| Compound | Space group | System | Functional | Remark | Result |
|---|---|---|---|---|---|
| Hf2N2S | Immm | N vacancy | r2SCAN with HSE06 band edges | - | transition level ε(-/2-) measured down from the CBM 0.17 eV; transition level ε(2-/3-) measured from the VBM 3.17 eV; transition level ε(2-/3-) measured down from the CBM 0.03 eV |
| monoclinic IrV<sub>3</sub>O<sub>9</sub> | C2/c | W<sub>V</sub>, site 8f at 0.12 0.1 0.18 | r2SCAN with HSE06 band edges | further charges may be stable | transition level ε(+/0) measured down from the CBM 0.36 eV |